Calculated properties

With r2SCAN meta-GGA, we obtain for orthorhombic HgLaCsTe3 (Cmcm) a ρ of 5.84 g/cm^3, an energy relative to competing phases of -30 meV/atom and an atomisation energy per atom of 3.26 eV per atom. With r2SCAN meta-GGA, we obtain for CeVB3 (P21/m) a ρ of 6.80 g/cm^3, an energy relative to competing phases of 41 meV/atom, an atomisation energy per atom of 6.10 eV per atom and a N(EF) of 0.56 per eV per atom. With r2SCAN meta-GGA, we obtain for hexagonal In2Pt3Pd3Ge (P-62m) a ρ of 13.42 g/cm^3, an energy relative to competing phases of 66 meV/atom, an atomisation energy per atom of 4.69 eV per atom and a N(EF) of 0.36 per eV per atom. Calculations on NiFeF5 (C2/m) with r2SCAN meta-GGA yield a ρ of 4.21 g/cm^3 and an atomisation energy per atom of 4.36 eV per atom. With r2SCAN meta-GGA, we obtain for rhombohedral FeLa2LiO6 (R-3) a ρ of 6.47 g/cm^3 and an atomisation energy per atom of 5.89 eV per atom. With r2SCAN+U+rVV10, we obtain for tetragonal RbCrF3 perovskite (I4/mcm) a ρ of 4.31 g/cm^3 and an energy relative to competing phases of 33 meV/atom. Calculations on tetragonal Mn3La4O12 (I4/m) with GGA-PBEsol yield a ρ of 6.89 g/cm^3. Calculations on Na3Ag3W2O6F6 (R-3) with r2SCAN+rVV10 yield a ρ of 6.11 g/cm^3, an energy relative to competing phases of -22 meV/atom and an atomisation energy per atom of 4.83 eV per atom. With r2SCAN+U+rVV10, we obtain for orthorhombic VNbCs2Br6 (Pmm2) a ρ of 4.77 g/cm^3. With GGA-PBE, we obtain for orthorhombic Mo2NdSiN (Cmcm) a ρ of 7.65 g/cm^3, an energy relative to competing phases of 42 meV/atom and a N(EF) of 0.40 per eV per atom. With r2SCAN+U, we obtain for monoclinic Mn3Na2O6 (C2/m) a ρ of 4.16 g/cm^3. With r2SCAN+rVV10, we obtain for monoclinic RhSCl (P2/m) a ρ of 5.09 g/cm^3 and an atomisation energy per atom of 3.95 eV per atom. Calculations on tetragonal TlInSe2 (I4/mcm) with r2SCAN+rVV10 yield a ρ of 7.11 g/cm^3, an energy relative to competing phases of -41 meV/atom and an atomisation energy per atom of 3.27 eV per atom. As measured, it has a density of 7.18 g/cm³ (tetragonal, single crystal, 293 K). With r2SCAN meta-GGA, we obtain for tetragonal Ni4ZrAs2 (P42/mnm) a ρ of 8.58 g/cm^3, an energy relative to competing phases of -14 meV/atom, an atomisation energy per atom of 4.86 eV per atom and a N(EF) of 0.74 per eV per atom. With r2SCAN+rVV10, we obtain for tetragonal Bi2LaO4I (P4mm) a ρ of 7.88 g/cm^3, an energy relative to competing phases of 134 meV/atom and an atomisation energy per atom of 4.75 eV per atom. Calculations on rhombohedral TlSBr7 (R3m) with r2SCAN+rVV10 yield a ρ of 2.96 g/cm^3 and an atomisation energy per atom of 1.95 eV per atom. Calculations on trigonal AuNiMn2Sb2 (P3m1) with r2SCAN meta-GGA yield a ρ of 8.74 g/cm^3, an energy relative to competing phases of 139 meV/atom, an atomisation energy per atom of 3.44 eV per atom and a N(EF) of 0.28 per eV per atom. Calculations on tetragonal Co2YSi2 (I4/mmm) with GGA-PBE yield a ρ of 5.95 g/cm^3, an energy relative to competing phases of -84 meV/atom, an atomisation energy per atom of 5.50 eV per atom and a N(EF) of 0.56 per eV per atom. Calculations on monoclinic MnO2H (Pc) with r2SCAN+U yield a ρ of 4.36 g/cm^3. In the lab, MnO2H (manganite, P21/c) shows a density of 4.3 g/cm³ (specific gravity). Calculations on Au2NbSe2 (Pm) (no spin) with r2SCAN meta-GGA yield a ρ of 10.29 g/cm^3, an atomisation energy per atom of 4.13 eV per atom and a N(EF) of 0.42 per eV per atom. Calculations on monoclinic AsBr2Cl5 (P21) with r2SCAN+D4 yield a ρ of 2.58 g/cm^3. With r2SCAN meta-GGA, we obtain for orthorhombic PtCuSr2O5 (Cmmm) a ρ of 7.26 g/cm^3, an energy relative to competing phases of 97 meV/atom, an atomisation energy per atom of 4.79 eV per atom and a N(EF) of 0.28 per eV per atom. Calculations on PbFCl-type GdOBr with GGA-PBE yield a ρ of 5.90 g/cm^3 and an atomisation energy per atom of 5.63 eV per atom. Calculations on monoclinic TiPbSr2O6 (P21/c) with r2SCAN meta-GGA yield a ρ of 6.59 g/cm^3, an energy relative to competing phases of 33 meV/atom and an atomisation energy per atom of 5.47 eV per atom. With r2SCAN meta-GGA, we obtain for cubic TiEuO3 (Pm-3m) a ρ of 6.94 g/cm^3, an energy relative to competing phases of 14 meV/atom, an atomisation energy per atom of 6.53 eV per atom and a N(EF) of 0.26 per eV per atom. When it is measured, the density is 6.952 g/cm³ (perovskite type, X-ray cell volume). Calculations on tetragonal Ga2Rh2Ce (P4/nmm) with GGA-PBE yield a ρ of 8.66 g/cm^3, an energy relative to competing phases of 12 meV/atom, an atomisation energy per atom of 4.97 eV per atom and a N(EF) of 1.44 per eV per atom. With r2SCAN+rVV10, we obtain for Na2Mg3C6Cl8 (P-3m1) a ρ of 2.23 g/cm^3, an energy relative to competing phases of 22 meV/atom, an atomisation energy per atom of 4.88 eV per atom and a N(EF) of 0.00 per eV per atom. Calculations on tetragonal TlLiO2 (I41/amd) with r2SCAN meta-GGA yield a ρ of 8.46 g/cm^3 and an atomisation energy per atom of 3.57 eV per atom. With r2SCAN+rVV10, we obtain for monoclinic IrTeCl (P2/m) a ρ of 8.39 g/cm^3, an atomisation energy per atom of 3.97 eV per atom and a N(EF) of 0.286 per eV per atom. Calculations on monoclinic Pb2Ge3O8 (C2/m) with GGA-PBE yield a ρ of 6.83 g/cm^3, an energy relative to competing phases of 33 meV/atom and an atomisation energy per atom of 4.71 eV per atom. With r2SCAN meta-GGA, we obtain for antiperovskite AlLa3N (Pm-3m) a ρ of 5.73 g/cm^3, an atomisation energy per atom of 4.92 eV per atom and a N(EF) of 0.46 per eV per atom. With GGA-PBE, we obtain for orthorhombic ErSeI (Pmmn) a ρ of 5.17 g/cm^3 and an energy relative to competing phases of -16 meV/atom.